Computed values

We ran r²SCAN+D3(BJ) on AgAuS (space group C2/c) (remark: doubtful: the cells may differ in a second way, such as a distortion that only some of them made, so their differences needn't come from the stated change) and found that its energy relative to the ordered P21/m structure is 6.873 meV per atom. When ZrSeTe (space group #8) is calculated with TM (remark: doubtful: it includes the strain energy of another functional's geometry), the energy relative to the ordered P21/m structure is -4.721 meV per atom.